Crystal & Theory & Interface energy [J/m²] \\
\hline
VIr$_{3}$ on a SiGe(100) substrate & r²SCAN & 0.45 \\
Sc$_{3}$Si$_{5}$ on a Si(111) substrate, with segregated Ge & r²SCAN & 0.58 \\
PdBi2 on InAs(001) & r²SCAN & 0.61 \\
VNi$_{2}$ on a c-BN(001) substrate & r²SCAN & 3.64 \\
TaS$_{2}$ on a SiGe(110) substrate & r²SCAN & 0.75 \\
Nb on an InAs(110) substrate & r²SCAN & 0.02 \\
HfSi2 on Si(111), with segregated In & r²SCAN & 1.28 \\
YIr on a SiGe(110) substrate & r²SCAN & 0.13 \\
YIr$_{2}$ on a 4H-SiC(0001) substrate & r²SCAN & 1.82 \\
ZrSi$_{2}$ on an InGaAs$_{2}$(001) substrate & r²SCAN & -0.02 \\
Nb$_{3}$In on a SiGe(100) substrate & r²SCAN & 0.32 \\
Nb$_{2}$AlC on an AlN(000-1) substrate & r²SCAN & 1.23 \\
NiB on Si(110) & r²SCAN & 0.39 \\
Au on an AlP(110) substrate & r²SCAN & 0.67 \\
NbPd3 on H-terminated diamond(110) & r²SCAN & 0.80 \\
Ta$_{2}$Si on a Si(111) substrate, with segregated Zn & r²SCAN & 1.42 \\